Within DFT-PBE, a neutral arsenic-on-phosphorus antisite defect (site 1 of 2) in Al₅P₂As₃ (#160) (40-atom simulation cell) is found to have a calculated widest gap near the Fermi level of 1.354 eV and a calculated gap between filled and empty levels of 1.354 eV.
Within PBE+D3(BJ), CdCl2-type CdBr₂ is found to have a calculated widest gap near the Fermi level of 2.759 eV and a calculated gap between filled and empty levels of 2.759 eV. Measurements on it find a band gap of 4.5 eV.